Calculated properties

[r²SCAN on HSE06 geometries] HfZrO4 in Pc, W on Hf's site next to a vacancy of Hf, polar orthorhombic phase, Hf and Zr in alternate (001) planes, charge -3, spin 1/2, about C1 symmetry, nucleus: W with 7 O at 1.82 to 2.32 Å, part of the defect and with the most spin: net spin on the atom (in its Voronoi cell) = 0.718 electrons
[DD-PBE0 on HSE06 geometries] elemental silicon (Si), defect pair of substitutional carbon and substitutional tellurium, charge +1, spin 1/2, about C3v symmetry, nucleus: Si with 4 Si at 2.36 Å, 9.24 Å from the atom with the most spin, mean of 3 alike (remark: sensitive to the k-mesh): net spin on the atom (in its Voronoi cell) = 0.003 electrons
[PBEsol on HSE06 geometries] hexagonal La2O3 in P-3m1, Ge on La's site next to a vacancy of La, charge -1, spin 1/2, about C1 symmetry, nucleus: La with 7 O at 2.33 to 2.73 Å, 2.59 Å from the atom with the most spin (remark: this charge is never the stable one): net spin on the atom (in its Voronoi cell) = 0.011 electrons
[PBEsol on HSE06 geometries] germanium (Ge), substitutional platinum, at the measured lattice, charge +1, spin 1/2, about C3v symmetry, nucleus: Ge with 4 Ge at 2.45 to 2.46 Å, 6.21 Å from the atom with the most spin, mean of 3 alike (remark: sensitive to the k-mesh): net spin on the atom (in its Voronoi cell) = 0.019 electrons
[r²SCAN on HSE06 geometries] o-hafnium(IV) oxide in Pca2_1, defect pair of substitutional magnesium on the hafnium site and substitutional scandium on the hafnium site, charge 0, spin 1/2, about C1 symmetry, nucleus: Sc with 6 O at 2.02 to 2.26 Å, part of the defect, 4.17 Å from the atom with the most spin (remark: a lower, rearranged state exists; the electron may be partly the host's own): net spin on the atom (in its Voronoi cell) = 0.000 electrons
[DD-PBE0 on HSE06 geometries] 4H-SiC in P63mc, Ga on Si's site next to O on C's site, 4H polytype, charge 0, spin 1/2, on the hexagonal site of Si and the quasi-cubic site of C, about C1 symmetry, nucleus: Si with 4 C at 1.88 to 1.89 Å, 2.9 Å from the atom with the most spin: net spin on the atom (in its Voronoi cell) = 0.029 electrons
[PBEsol on HSE06 geometries] gallium monophosphide (GaP), substitutional silicon on the phosphorus site, charge 0, spin 1/2, about Cs symmetry, nucleus: P with 4 Ga at 2.34 to 2.37 Å, 3.91 Å from the atom with the most spin (remark: probably depends on the cell's size; sensitive to the k-mesh): net spin on the atom (in its Voronoi cell) = 0.021 electrons
[HSE06] wurtzite GaN in P63mc, Be on Ga's site next to Zn on Ga's site, charge -1, spin 1/2, about C1 symmetry, nucleus: Ga with 4 N at 1.95 to 1.97 Å, 4.59 Å from the atom with the most spin: net spin on the atom (in its Voronoi cell) = 0.006 electrons, net p spin on the atom (in its PAW sphere) = 0.006 electrons, net d spin on the atom (in its PAW sphere) = 0.002 electrons
[HSE06] bixbyite yttrium sesquioxide, defect pair of substitutional fluorine on the oxygen site and substitutional nitrogen on the oxygen site, charge -1, spin 1/2, about C1 symmetry, nucleus: Y with 6 O at 2.24 to 2.38 Å, 3.82 Å from the atom with the most spin (remark: this charge is never the stable one): net spin on the atom (in its Voronoi cell) = 0.141 electrons, net s spin on the atom (in its PAW sphere) = 0.006 electrons, net p spin on the atom (in its PAW sphere) = 0.021 electrons, net d spin on the atom (in its PAW sphere) = 0.063 electrons, net f spin on the atom (in its PAW sphere) = 0.004 electrons
[DD-PBE0 on HSE06 geometries] wurtzite AlN in P63mc, Y on Al's site next to a vacancy of Al, charge -1, spin 1, about Cs symmetry, nucleus: Y with 5 N at 2.10 to 2.59 Å, part of the defect, 4.19 Å from the atom with the most spin: net spin on the atom (in its Voronoi cell) = 0.005 electrons
[r²SCAN on HSE06 geometries] bixbyite diindium trioxide, defect pair of substitutional molybdenum on the indium site and a fluorine interstitial, charge 0, spin 1, on the In site with 6 O at a mean 2.19 Å, about C1 symmetry, nucleus: In with 6 O at 2.13 to 2.22 Å, 3.35 Å from the atom with the most spin: net spin on the atom (in its Voronoi cell) = 0.007 electrons
[r²SCAN on HSE06 geometries] diamond (carbon), substitutional ruthenium, charge +1, spin 1/2, about D2d symmetry, nucleus: C with 4 C at 1.54 to 1.56 Å, 2.96 Å from the atom with the most spin, mean of 8 alike (remark: not a gapped ground state in this method): net spin on the atom (in its Voronoi cell) = 0.001 electrons
[PBEsol on HSE06 geometries] cassiterite (tin(IV) oxide), substitutional rhenium on the tin site, charge +2, spin 1/2, about D2h symmetry, nucleus: Sn with 6 O at 2.04 to 2.17 Å, 3.76 Å from the atom with the most spin, mean of 4 alike: net spin on the atom (in its Voronoi cell) = 0.004 electrons
[PBEsol on HSE06 geometries] magnesium monoxide (MgO), defect pair of substitutional aluminum on the magnesium site and substitutional titanium on the magnesium site, charge 0, spin 3/2, about C2v symmetry, nucleus: Ti with 6 O at 2.23 to 2.24 Å, part of the defect and with the most spin (remark: not a gapped ground state in this method): net spin on the atom (in its Voronoi cell) = 1.952 electrons
[PBEsol on HSE06 geometries] gallium monoarsenide (GaAs), defect pair of substitutional selenium on the arsenic site and a vacant gallium site, charge 0, spin 1, about Cs symmetry, nucleus: Ga with 4 As at 2.46 to 2.48 Å, 4.52 Å from the atom with the most spin, mean of 2 alike (remark: the ground state is unsure): net spin on the atom (in its Voronoi cell) = 0.025 electrons
[r²SCAN on HSE06 geometries] baddeleyite (zirconium(IV) oxide), defect pair of substitutional niobium on the zirconium site and substitutional silicon on the zirconium site, charge 0, spin 1/2, about C1 symmetry, nucleus: Zr with 7 O at 2.03 to 2.31 Å, 3.94 Å from the atom with the most spin: net spin on the atom (in its Voronoi cell) = 0.006 electrons
[r²SCAN on HSE06 geometries] α-aluminum(III) oxide in R-3c, defect pair of substitutional calcium on the aluminum site and a vacant aluminum site, charge -3, spin 1/2, about C1 symmetry, nucleus: Al with 6 O at 1.82 to 1.97 Å, 3.86 Å from the atom with the most spin: net spin on the atom (in its Voronoi cell) = 0.011 electrons
[PBEsol on HSE06 geometries] sinoite (disilicon dinitride oxide), defect pair of substitutional boron on the silicon site and substitutional boron on the silicon site, charge -1, spin 1/2, about C1 symmetry, nucleus: Si with 1 O at 1.62 Å and 3 N at 1.71 to 1.79 Å, 1.79 Å from the atom with the most spin: net spin on the atom (in its Voronoi cell) = 0.006 electrons
[r²SCAN on HSE06 geometries] indium monophosphide (InP), defect pair of substitutional oxygen on the phosphorus site and substitutional sulfur on the phosphorus site, charge +1, spin 1/2, about Cs symmetry, nucleus: In with 1 O at 2.31 Å and 3 P at 2.56 to 2.58 Å, 3.73 Å from the atom with the most spin (remark: this charge is never the stable one): net spin on the atom (in its Voronoi cell) = 0.055 electrons
[HSE06] zinc monoxide (ZnO), substitutional molybdenum on the zinc site, charge +2, spin 1, about C3v symmetry, nucleus: Mo with 5 O at 1.91 to 2.19 Å, part of the defect and with the most spin: net spin on the atom (in its Voronoi cell) = 1.624 electrons, net s spin on the atom (in its PAW sphere) = 0.006 electrons, net p spin on the atom (in its PAW sphere) = -0.004 electrons, net d spin on the atom (in its PAW sphere) = 1.481 electrons, net f spin on the atom (in its PAW sphere) = 0.002 electrons
[r²SCAN on HSE06 geometries] tetragonal strontium titanium trioxide in I4/mcm, substitutional tungsten on the titanium site, charge +1, spin 1/2, about C1 symmetry, nucleus: Ti with 6 O at 1.88 to 2.03 Å, 3.95 Å from the atom with the most spin (remark: some of the distortion may be the host's own): net spin on the atom (in its Voronoi cell) = 0.070 electrons